Q: What does r2SCAN give for Ba2HoReO6 in Fm-3m?
A: The spectral position of the reflectivity minimum is 690 nm and the reflectivity at the dip is 2 %.

Task: estimate the r2SCAN result for AcPd$_{4}$Cd in F$\bar{4}$3m, cubic.
Answer: R at λ = 450 nm 59 %, R at λ = 550 nm 60 %, R at λ = 633 nm 57 % and R at λ = 650 nm 55 %

Task: estimate the r2SCAN result for MoFeNiRh in I-4m2.
Answer: principal EFG component V$_{zz}$ at the Ni site -0.16 ×10²¹ V/m², EFG asymmetry parameter η at the Ni site 0.00, Ni quadrupolar coupling constant C$_{Q}$ (absolute value) 0.633 MHz, highest Ni NQR frequency 0.316 MHz, principal EFG component V$_{zz}$ at the Rh site -1.15 ×10²¹ V/m² and EFG asymmetry parameter η at the Rh site 0.00

Task: estimate the r2SCAN result for Mg$_{2}$Co$_{5}$GaB$_{2}$ in P4/mbm, tetragonal.
Answer: 3d-projected electron count per Co site in the occupied bands 8.0, DOS-weighted average of E − E$_{F}$ over occupied Co 3d states -1.66 eV, 4s-projected electron count per Ga site in the occupied bands 1.2, DOS-weighted average of E − E$_{F}$ over occupied Ga 4s states -7.23 eV, 4p-projected electron count per Ga site in the occupied bands 2.7 and DOS-weighted average of E − E$_{F}$ over occupied Ga 4p states -3.67 eV

Q: What does r2SCAN give for Sc$_{5}$Co$_{2}$Ir in I4/mcm, tetragonal?
A: The mean Bader effective charge Q$_{B}$ of Sc is 1.41 e, the mean Bader effective charge Q$_{B}$ of Co is -1.89 e and the mean Bader effective charge Q$_{B}$ of Ir is -3.29 e.

Q: What does r2SCAN give for Zr$_{4}$GaAsN$_{2}$ in P$\bar{6}$m2, hexagonal?
A: The 4d-projected electron count per Zr site in the occupied bands is 2.8, the DOS-weighted average of E − E$_{F}$ over occupied Zr 4d states is -3.08 eV, the 4s-projected electron count per Ga site in the occupied bands is 1.2, the DOS-weighted average of E − E$_{F}$ over occupied Ga 4s states is -6.24 eV, the 4p-projected electron count per Ga site in the occupied bands is 2.2 and the DOS-weighted average of E − E$_{F}$ over occupied Ga 4p states is -2.32 eV.

Task: estimate the r2SCAN result for BaRhZn$_{4}$ in Pmma, orthorhombic.
Answer: L* (CIELAB colour) 78, CIELAB red-green coordinate a* 4, CIE 1976 b* coordinate 3 and metric chroma C*$_{ab}$ 5

Task: estimate the r2SCAN result for La$_{2}$SnGe$_{2}$ in P4/mbm, tetragonal.
Answer: shear modulus G 21.0 GPa, modulus of elasticity 56.9 GPa, Poisson's coefficient ν 0.35, theoretical density 6.76 g/cm³, hydrostatic bulk modulus 64.3 GPa and universal elastic anisotropy (A$_{U}$) 2.9